Simulation summary

CoCp(CO)2 adsorbed on Si(100)-(2×1), with one Cl on each dimer atom, molecular adsorption, coverage 0.85 nm⁻² by r2SCAN+rVV10 => shortest non-bonded adsorbate Co to surface Cl distance 3.71 Å, largest change in Co-C bond length on adsorption 0.013 Å